Simulation summary

compound & space group & system & functional & result & measured \\
\hline
Ca$_{2}$C$_{3}$ & C2/m & - & r²SCAN+rVV10 & shear modulus 46 GPa; Young modulus 117 GPa & - \\
Mg$_{10}$MnBi$_{6}$Te$_{2}$ & P3m1 & - & r²SCAN+rVV10 & crystal density 5.55 g/cm^3; ΔE vs. competing phases 36 meV/atom; cohesive energy per atom 2.61 eV per atom & - \\
MnP-type FeS & Pnma & - & HSE & calculated band gap 0.89 eV & FeS (phase not stated): band gap = 0.1 eV \\
IrWSe5 & P21 & - & r²SCAN+rVV10 & crystal density 8.61 g/cm^3; ΔE vs. competing phases 54 meV/atom; cohesive energy per atom 4.62 eV per atom; DOS at the Fermi level 0.16 per eV per atom & - \\
NiFeAl$_{2}$S$_{5}$ & Pnma & - & r²SCAN+rVV10 & formation energy from the elements -0.89 eV per atom & - \\
CuMgCrTe3 & Pmmm & - & r²SCAN+rVV10 & crystal density 5.60 g/cm^3; ΔE vs. competing phases 237 meV/atom; cohesive energy per atom 3.20 eV per atom; DOS at the Fermi level 0.35 per eV per atom & - \\
KNiCoSe$_{2}$ & I-4m2 & double counting: fixed, bands: r2scan, kelvin: 600 & r²SCAN+DMFT at 600 K with a fixed double counting, paramagnetic & DMFT spectral gap in the paramagnetic state 0.0 eV; largest screened local moment along one axis from paramagnetic DMFT 1.20 Bohr magnetons & - \\
CsTlO2 & I-42d & - & r²SCAN & crystal density 6.99 g/cm^3; ΔE vs. competing phases -14 meV/atom; cohesive energy per atom 3.19 eV per atom & - \\
AlRuO3 & Pc & - & r²SCAN & largest atom-resolved magnetic moment 0.86 Bohr magnetons; net magnetization 0.00 T; Fermi-level spin polarization magnitude 0.00 % & - \\
Be$_{4}$Al$_{7}$BO$_{16}$ & P1 & - & r²SCAN & formation energy from the elements -3.14 eV per atom & - \\
LaSbS & P21/m & - & r²SCAN+rVV10 & formation energy from the elements -1.85 eV per atom & - \\
hcp Co & P63/mmc & (20-21) surface & r²SCAN & work function φ 4.70 eV & Co (P63/mmc): work function = 5 eV (approximate mid-value of reported values) \\
TiFeAl & Cmcm & - & r²SCAN & calculated band gap 0.00 eV & - \\
MgTi5Cr6Ge6 & Amm2 & (010) surface & r²SCAN & surface energy γ 1.90 J m-2 & - \\
NiGaSbS$_{4}$ & R-3m & - & r²SCAN+rVV10 & largest atom-resolved magnetic moment 1.39 Bohr magnetons; net magnetization 0.00 T; energy by which FM order is favored over the best competing order -2 meV per magnetic atom & - \\
FeSiO3 & C2/c & - & r²SCAN+U & calculated band gap 2.60 eV & - \\